Calculated properties

amorphous InGaZnO4, Zn atom (bonded to 5 O; 3.26 Å from the defect) at an O vacancy holding one H (charge +1; as H on metal; the missing O was bonded to 1 In, 1 Ga and 2 Zn; nearest metals Ga at 2.0 Å, Zn at 2.2 Å, Zn at 2.4 Å, In at 3.0 Å and Ga at 3.1 Å)
functional: HSE06 on r²SCAN geometries
remark: such values missed their lab check; a learned potential made the glass
⁶⁷Zn NQCC (C_Q): 16.3 MHz